Simulation summary

Within rVV10, ordered PtSe1.2Te0.8 [#156] (at 2 GPa) is found to have an average volume per atom of 22.7 Å³ per atom. Within PET-MAD-S 1.6 (machine-learned potential), ZnMg2O3 [#71] (+1.2% shear, axes [010] and [100]) is found to have a Tr(κL)/3 at 300 K of 14.75 W/(m K) and a κl,avg (300 K, no isotope scattering) of 15.11 W/(m K). Within rVV10, PbPtS3Te [P3m1] is found to have a C33 of 44.57 GPa, a C44 of 3.58 GPa and a Poisson's ratio (Voigt–Reuss–Hill average) of 0.374. AlZr6Sn [P-6m2] was studied in r2SCAN, where its formation enthalpy equals -0.35 eV per atom.